First-principles data

## clean m-HfO<sub>2</sub>(-111), one impact of a neutral 50 eV Ar atom, 75° off-normal incidence, trajectory 1.67 Å from Hf 0.9 Å beneath the top and 1.94 Å from O 0.4 Å beneath the top, 0 K substrate, depths referenced to the uppermost host atom, positive downward, negative above it
r2SCAN molecular dynamics results
remark: one trajectory, not a mean
potential energy gained by the system at time 0.8 fs: -0.02 eV
potential energy gained by the system at time 5 fs: -0.04 eV
potential energy gained by the system at time 9.2 fs: -0.04 eV
potential energy gained by the system at time 13.4 fs: -0.02 eV
potential energy gained by the system at time 17.6 fs: 0.03 eV
potential energy gained by the system at time 21.7 fs: 0.07 eV

## hydroxylated α-Al2O3(0001), with 5.1 terminal OH and 5.1 bridging OH per nm², recoil ejection of Al(OH) from the surface, kick along the outward normal to the group Al(OH) as a whole, which has 3 Al-O bonds to the surface and whose Al lies 2.31 Å below the highest atom, 1.37 nm² cell at 0 K, one trajectory after a recoil of 14.98 eV
r2SCAN molecular dynamics results
potential energy gained by the system at time 6.62 fs: 1.82 eV
potential energy gained by the system at time 13.56 fs: 5.00 eV
potential energy gained by the system at time 23.37 fs: 8.89 eV
potential energy gained by the system at time 35.37 fs: 11.44 eV
potential energy gained by the system at time 54.87 fs: 12.51 eV
potential energy gained by the system at time 80.32 fs: 12.73 eV